Computed values

Compound; Symmetry; Functional; Disagreement between the RPA's formation energy and the functional's [eV per atom]
Nb2V3Si; P6_3/mmc; derived from r2SCAN and from the RPA on formation and cohesion (on r2SCAN's orbitals); 0.038